IrPd2Pt9 in P4/mmm, #123 was studied in r²SCAN, where its plasma frequency equals 5.79 eV, its rms Fermi velocity equals 3.35 ×10⁵ m/s, its resistivity times mean free path equals 5.84 ×10⁻¹⁶ Ω m², its lowest plasma frequency equals 5.34 eV, its highest plasma frequency equals 6.00 eV and its resistivity times mean free path along best axis equals 5.26 ×10⁻¹⁶ Ω m².

YbMnSi2O7 in C2, #5 was studied in r²SCAN+U, where its plasma frequency equals 0.32 eV, its rms Fermi velocity equals 0.74 ×10⁵ m/s, its resistivity times mean free path equals 522 ×10⁻¹⁶ Ω m², its lowest plasma frequency equals 0.10 eV, its highest plasma frequency equals 0.43 eV and its resistivity times mean free path along best axis equals 312 ×10⁻¹⁶ Ω m².

Within r²SCAN, La6CS5 in C2/m is found to have a plasma frequency of 3.86 eV, a rms Fermi velocity of 5.80 ×10⁵ m/s, a resistivity times mean free path of 20.2 ×10⁻¹⁶ Ω m², a lowest plasma frequency of 3.70 eV, a highest plasma frequency of 3.94 eV and a resistivity times mean free path along best axis of 19.2 ×10⁻¹⁶ Ω m².

Ba2IrIn in Cm was studied in r²SCAN+rVV10, where its plasma frequency equals 2.66 eV, its rms Fermi velocity equals 3.54 ×10⁵ m/s, its resistivity times mean free path equals 27.5 ×10⁻¹⁶ Ω m², its lowest plasma frequency equals 2.17 eV, its highest plasma frequency equals 3.16 eV and its resistivity times mean free path along best axis equals 20.9 ×10⁻¹⁶ Ω m².